Computed values

## amorphous indium zinc oxide with an atomic In:Zn ratio of 1:5, Zn atom (bonded to 5 O; 3.86 Å from the defect) at interstitial H (charge +1; as a hydroxyl; nearest metals Zn at 2.2 Å, Zn at 2.4 Å, Zn at 2.6 Å, Zn at 2.7 Å and In at 2.8 Å)
r²SCAN results
remark: such values missed their lab check; a learned potential made the glass
⁶⁷Zn C_Q: 18.8 MHz
EFG asymmetry parameter η: 0.45